First-principles data

| Compound | Symmetry | System | Method | Formation energy [eV/atom] |
|---|---|---|---|---|
| Ca₄ZrN₄ | P4̄3m | - | r2SCANh | -0.7 |
| UW23N48 | C222 | - | r2SCANh | -0.3 |
| Ta2W5 | C2/m | - | DFT (r2SCAN) | -0.1 |
| Sc₂ZrTi₂N₅ | Immm | no spin | DFT (r2SCAN) | -2.0 |
| Sr₁₉In₂Sn₁₉O₄₀ | C2 | - | HSE06+D3 | -2.0 |
| Tm₂O₂Te | C2/c | - | DFT (r2SCAN) | -3.3 |
| Ba₂P₂Se₆ | P2₁/c | - | DFT (r2SCAN) | -1.2 |
| Ni₄Ga₃Al | Im3̄m | - | DFT (r2SCAN) | -0.4 |
| CaZnAl₂GeTe₃ | P2₁ | - | hybrid DFT (HSE06) | -0.6 |
| Pt₄Br₅F₁₁ | P1 | - | r2SCAN+rVV10 | -1.1 |
| W7Re2 | I4/mmm | - | DFT (r2SCAN) | 0.0 |
| AgSc15O16(SeO3)8 | P1 | - | DFT (r2SCAN) | -2.6 |
| BiSbO₂S | P1̄ | - | r2SCAN+D4 | -1.1 |
| CoPdPt₂ | P4/mmm | - | DFT (r2SCAN) | -0.1 |
| Fe₃Al₂ | Pmmm | - | DFT (r2SCAN) | -0.2 |
| TiVO₄ | Cmmm | - | DFT (r2SCAN) | -2.9 |
| Rb₂ThO₃ | Immm | - | r2SCAN+rVV10 | -2.6 |
| BaNd₁₈Te₂₁ | P6̄2m | - | r2SCAN+rVV10 | -1.7 |
| PbCu16Cd8Si8Te7S24 | Cm | - | r2SCANh | -0.5 |
| Si₄N₅ | C2/m | - | DFT (r2SCAN) | -1.2 |
| Co3ZnSn2 | P6/mmm | - | DFT (r2SCAN) | 0.1 |
| beta-Mn-type Mo₃Al₂C | - | - | DFT (r2SCAN) | -0.2 |
| Mo₂Te₃Se | Pm | - | r2SCAN+rVV10 | -0.4 |
| Ga₃AsTe₃ | R3m | - | r2SCAN+rVV10 | -0.4 |